DFT results

* amorphous InGaZnO4, Ga atom (with a share of the trapped electrons; neighbours O at 1.81, 1.86 and 1.92 Å; nearest metal In at 2.59 Å; 2.5 Å from the defect) at interstitial H (charge -1; as a hydroxyl; nearest metals Zn at 2.4 Å, Zn at 2.5 Å, Ga at 2.5 Å, Ga at 2.5 Å and In at 2.8 Å): LAK on r2SCAN geometries (remark: such values missed their lab check; a learned potential made the glass; metals trap two of the electrons, and in HSE06 such forms are almost never as stable as charge +1; the sign means little, as η is near 1) quadrupole coupling C_Q of ⁷¹Ga 22.9 MHz, field-gradient asymmetry η 0.84
* (2×1)-reconstructed Si(100) with each dimer atom capped by a single H compared with amorphous SiO2 bearing 4.1 OH/nm², initial uptake of (1,3-cyclohexadiene)(p-cymene)ruthenium with no inhibitor, precursor at 10 Pa: transition-state theory on HSE06-D3(BJ)//r2SCAN+rVV10 (no better than guessing on published processes) (remark: r2SCAN+rVV10 missed its lab check on sticking probabilities; first steps on ideal surfaces, not a film's selectivity; one patch of a glass that a learned potential made; the limits are for a further step that takes 1 s or no time; the slab has a lower form; this approach missed its lab check on selectivity; uptake on H-terminated Si is rough; uptake on SiO2 may be too low) lower limit of log10 of the uptake rate on H-terminated Si over that on SiO2 (150 °C) -13.3, lower limit of log10 of the uptake rate on H-terminated Si over that on SiO2 (250 °C) -10.4, lower limit of log10 of the uptake rate on H-terminated Si over that on SiO2 (350 °C) -8.5, upper limit of log10 of the uptake rate on H-terminated Si over that on SiO2 (150 °C) 0.9, upper limit of log10 of the uptake rate on H-terminated Si over that on SiO2 (250 °C) 3.6, upper limit of log10 of the uptake rate on H-terminated Si over that on SiO2 (350 °C) 5.4
* the reaction Rh(CO)* → Rh* + CO* on Rh(111) precovered with 9.9 AlCl per nm², 1.01 nm² cell: rev-vdW-DF2 (remark: this method missed its lab check on clean surfaces' barriers; the surface itself rearranges; the layer rearranges into a higher form than its reference, and a lower one may exist) activation barrier from the adsorbed reactant 1.22 eV
* Si(100) 2×1 with both atoms of every dimer bearing one F, etch step (*Si)SiF3 + *Ge-F → *Si + *Ge + SiF4(g) (SiF4 leaving, with a neighbour's F; once the site has reacted with 2 F2; Ge in place of one of the site's Si neighbours), 1.18 nm² cell: r2SCAN+rVV10 (remark: this method missed its lab check on desorption) reaction energy (to the separated products) 0.11 eV, desorption energy of the gaseous product 0.43 eV
* Al (Fm-3m, cubic), substrate-free layer, 1.15 nm thick, parallel to the (111) plane, 5 atomic layers, with 7.3 F atoms/nm² adsorbed in an ordered layer on the top face, 300 K, current along [10-1]: PBEsol on rescaled r2SCAN geometries (remark: not checked against measurements) ballistic conductance per width (Fermi level shifted by -0.2 eV) 14.2 G₀/nm, ballistic conductance per width (Fermi level shifted by -0.1 eV) 15.0 G₀/nm, ballistic conductance per width (Fermi level shifted by +0.1 eV) 16.5 G₀/nm, ballistic conductance per width (Fermi level shifted by +0.2 eV) 17.0 G₀/nm
* a Si dangling bond (backed by two C and one N) near the interface of nitrided SiO2 on 4H-SiC(11-20), 0.6 Å into the 4H-SiC from interface 1, total charge 0, reaction: Si-H + H′2 → Si-H′ + HH′: HISS (remark: one path at one site in one model; an end point may not be fully relaxed; the path dips below its start; the same calculation in HSE06 missed its lab check) forward barrier 2.33 eV, reaction energy (final less initial state) 0.33 eV
* gas-phase reaction SnH3(CF3) → SnH3 + CF3: r2SCAN-D4//PBE0-D3(BJ) bond dissociation enthalpy at 298 K 252.3 kJ/mol
* ligand-exchange equilibrium [MoO2(OH)2(H2O)] + C3H4O4 ⇌ [MoO2(C3H3O4)(OH)(H2O)] + H2O in water, ligand, in any protonation state: malonate: ωB97M-V/SMD//B3LYP-D4 with 12 explicit outer waters (remark: not checked against measurements, and ωB97M-V/SMD's mean absolute error on binding constants is 1.8 log units) log10 of the equilibrium constant at 25 °C 3.1, standard Gibbs energy of reaction at 25 °C -17.5 kJ/mol
* short-circuited RuAl/KNbO3/RuAl (001) heterostructure with Ru-terminated RuAl and with KNbO3 in the tetragonal P4mm phase, 17 cation planes thick, ending in KO, CsCl-type RuAl strained to fit the film, abrupt single-domain model: RPBE on r2SCAN+rVV10 geometries (remark: not checked against measurements; the electrode is strained by up to 5.8%; sensitive to the k-mesh; carriers spilled into the film in r2SCAN+rVV10, so barriers and fields reflect a pinned band edge, not the interface) out-of-plane electric field in the film (negative if it opposes the polarization) -1.2 MV/cm
* monoclinic ZrO2 (P21/c, monoclinic), Ti incorporated on the Zr sublattice, charge -2, spin 1, about C1 symmetry, nucleus: Zr with 7 O at 1.98 to 2.32 Å, 3.93 Å from the atom with the most spin: r2SCAN on HSE06 geometries (remark: hardly checked against measurements for such a metal; the isotropic part is numerically unsure by about 3 MHz; the isotropic part lacks core polarization; in a test radical the isotropic part was over 25% off the all-electron value) isotropic ⁹¹Zr hyperfine coupling a 1.77 MHz
* wurtzite-type AlN with gadolinium substituted on 16.7% of the cation sites, (0001) film at +2% biaxial strain, one quasi-random Al40Gd8N48 cell, lowest unconstrained path found for polarization reversal in 48 formula units: r2SCAN+rVV10 (remark: 4f levels left out) volume per cation site (at the transition state) 23.81 Å³, c/a ratio (at the transition state) 1.541, calculated band gap (at the transition state) 3.3 eV
* P grain boundary diffusion along the Σ9 (221)[1-10] symmetric tilt boundary in fcc Cu: RPBE (remark: the same calculation in r2SCAN missed its lab check) migration barrier of the pair of substitutional P and a vacancy on Cu sites (along [1-10]) 0.38 eV, migration barrier of the pair of substitutional P and a vacancy on Cu sites (along [11-4]) 0.89 eV, migration barrier of the P interstitial or interstitialcy (along [1-10]) 0.49 eV, migration barrier of the P interstitial or interstitialcy (along [11-4]) 0.95 eV